DFT results

formula & space group & case & functional & remark & result \\
\hline
hexagonal Ta$_{4}$AlC$_{2}$As & P$\bar{6}$m2, hexagonal & - & DFT (r2SCAN) & - & density of states within about 0.2 eV of the Fermi level 0.325 states/eV per atom \\
trigonal Au$_{4}$CuIn & P3m1, trigonal & - & hybrid DFT (HSE06) & - & density of states within about 0.2 eV of the Fermi level 0.224 states/eV per atom \\
orthorhombic Mg$_{4}$NiRh & Cmmm, orthorhombic & -2% biaxial strain parallel to (010) & hybrid DFT (HSE06) & - & density of states within about 0.2 eV of the Fermi level 0.233 states/eV per atom; energy relative to the unstrained cell 5.568 meV/atom; mean in-plane stress, positive in tension -2.853 GPa \\
tetragonal Ti$_{2}$Cd & I4/mmm, tetragonal & in the unit cell of Ti$_{2}$Ir & DFT (r2SCAN) & - & density of states within about 0.2 eV of the Fermi level 0.735 states/eV per atom; mean Fermi velocity 3.331 10⁵ m/s \\
trigonal ScLaAl$_{2}$Si$_{2}$ & P$\bar{3}$m1, trigonal & - & TM & - & density of states within about 0.2 eV of the Fermi level 0.307 states/eV per atom \\
D019 WCo3 & P63/mmc & - & optB88-vdW & - & density of states within about 0.2 eV of the Fermi level 0.735 states/eV per atom; spin polarisation near the Fermi level -8.87 %; largest spin moment on one atom 0.353 μB \\
trigonal MgYAlSn$_{2}$ & P3m1, trigonal & - & hybrid DFT (HSE06) & - & density of states within about 0.2 eV of the Fermi level 0.138 states/eV per atom; shear modulus (Hill average) 32.00 GPa; Young's modulus (Hill average) 80.90 GPa; elastic constant C11 103.3 GPa; elastic constant C12 41.66 GPa; elastic constant C13 32.20 GPa \\
orthorhombic Ba$_{2}$Cu$_{2}$In & Immm, orthorhombic & in the unit cell of Ba$_{2}$Ag$_{2}$In & DFT (r2SCAN) & - & density of states within about 0.2 eV of the Fermi level 0.714 states/eV per atom; Drude plasma energy (mean over directions) 3.520 eV; resistivity times mean free path, ρλ (mean over directions) 18.63 10⁻¹⁶ Ω m² \\
Y2Cu3Ga & Cm & - & DFT (PBEsol) & - & density of states within about 0.2 eV of the Fermi level 0.633 states/eV per atom; shear modulus (Hill average) 28.20 GPa; Young's modulus (Hill average) 76.73 GPa; Drude plasma energy (mean over directions) 3.476 eV; resistivity times mean free path, ρλ (mean over directions) 16.76 10⁻¹⁶ Ω m²; Poisson's ratio (Hill average) 0.360 \\
rhombohedral Mg$_{4}$Cu$_{2}$In & R$\bar{3}$m, rhombohedral & - & HSEsol & doubtful: the k-mesh, or the interpolation on it, may be too coarse & density of states within about 0.2 eV of the Fermi level 0.303 states/eV per atom \\
orthorhombic Pd$_{5}$Hf & Cmmm, orthorhombic & - & DFT (LDA) & - & density of states within about 0.2 eV of the Fermi level 0.457 states/eV per atom \\
L12 PtNi$_{3}$ & Pm$\bar{3}$m, cubic & - & optB86b-vdW+SOC & - & density of states within about 0.2 eV of the Fermi level 1.704 states/eV per atom; largest spin moment on one atom 0.628 μB; largest orbital moment on one atom, in size 0.099 μB \\
trigonal Si$_{5}$C & P3m1, trigonal & - & DFT (PBEsol) & - & density of states within about 0.2 eV of the Fermi level 0.141 states/eV per atom \\
tetragonal BaIn$_{2}$Ga$_{2}$ & I4/mmm, tetragonal & (110) plane strained biaxially by +3.6%, remaining dimensions unchanged & r2SCAN+D3(BJ) & - & density of states within about 0.2 eV of the Fermi level 0.265 states/eV per atom \\
rhombohedral LaBr$_{2}$ & R3m, rhombohedral & +1.2% biaxial strain parallel to (0001) & r2SCAN+D3(BJ) & doubtful: the average over energy may be far from the value at the Fermi level itself, and can even change the other way & density of states within about 0.2 eV of the Fermi level 1.512 states/eV per atom \\
tetragonal YIn$_{3}$ & I4/mmm, tetragonal & - & r2SCAN+SOC & - & density of states within about 0.2 eV of the Fermi level 0.491 states/eV per atom; mean Fermi velocity 7.925 10⁵ m/s \\